{"formula": "the reaction cyclo[C(C(C)(CH2))CHCHC(CH2)CHCH]* + O* → cyclo[C(C(C)(CH))CHCHC(CH2)CHCH]* + OH* on Ru(0001)", "xc": "r2SCAN+rVV10//rev-vdW-DF2", "remark": "the same calculation in rev-vdW-DF2 missed its lab check", "activation barrier from the separately adsorbed reactants [eV]": 1.85}
{"formula": "CH2C(O)O* + O* → CHC(O)O* + OH* step on the (211) surface of Rh", "xc": "RPBE//rev-vdW-DF2", "activation barrier from the separately adsorbed reactants [eV]": 1.68}
{"formula": "reaction acac* + HI* → Hacac* + I* on Ir(111)", "case": "Hacac: acetylacetone (enol), acac: acetylacetonate", "xc": "RPBE//rev-vdW-DF2", "remark": "the path may rise further; only an estimate, as no saddle converged", "activation barrier from the separately adsorbed reactants [eV]": 0.70}
{"formula": "the reaction Al(CH3CH(CH2)CH3)3* + ScCl3* → Al(CH3CH(CH2)CH3)3Cl* + ScCl2* on Al/Sc-terminated Al3Sc(111)", "xc": "rev-vdW-DF2", "remark": "this method missed its lab check; only an estimate, as no saddle converged", "activation barrier from the separately adsorbed reactants [eV]": 1.11}
{"formula": "NH3* + I* → NH2* + HI* on γ-TiAl(110) (Al termination)", "xc": "r2SCAN+rVV10//rev-vdW-DF2", "remark": "the same calculation in rev-vdW-DF2 missed its lab check; a lower minimum lies just before the saddle; only an estimate, as no saddle converged; the slab's lower magnetic state isn't used", "activation barrier from the separately adsorbed reactants [eV]": 1.90}
{"formula": "elementary step TaCl5* + AlH3* → AlH3Cl* + TaCl4* on Al-terminated Al3Ta(110)", "xc": "optB88-vdW//rev-vdW-DF2", "remark": "the same calculation in rev-vdW-DF2 missed its lab check", "activation barrier from the separately adsorbed reactants [eV]": 0.57}
{"formula": "H2O* + I* → HI* + OH* step on the (0001) surface of Co", "xc": "optB88-vdW//rev-vdW-DF2", "remark": "the same calculation in rev-vdW-DF2 missed its lab check", "activation barrier from the separately adsorbed reactants [eV]": 1.58}
{"formula": "the reaction CHCHCHCH* + O* → CHCHCHC* + OH* on Mo(110)", "xc": "optB88-vdW//rev-vdW-DF2", "remark": "the same calculation in rev-vdW-DF2 missed its lab check", "activation barrier from the separately adsorbed reactants [eV]": 1.30}